{"compound": "N_O near the a-Al2O3/a-InGa3Zn2O8 interface", "system": "0.2 Å into the amorphous InGa3Zn2O8 from interface 1, at a site bonded to 1 Al + 1 Ga + 1 Zn", "method": "HSE06", "remark": "one site in one model; a nearby site is lower; a lower state of another sort isn't counted; includes a wider rearrangement of the stack; not converged with the cell's size; this method missed its lab check", "thermodynamic charge-state transition energy (+4/+3) measured from the valence band top of amorphous InGa3Zn2O8 [eV]": 1.40, "E_C − E_t (+4/+3, a-InGa3Zn2O8) [eV]": 1.46, "thermodynamic charge-state transition energy (+4/+3) measured from the valence band top of amorphous Al2O3 [eV]": 1.14, "E_C − E_t (+4/+3, a-Al2O3) [eV]": 4.29, "thermodynamic charge-state transition energy (+3/+2) measured from the valence band top of amorphous InGa3Zn2O8 [eV]": 1.76, "E_C − E_t (+3/+2, a-InGa3Zn2O8) [eV]": 1.10}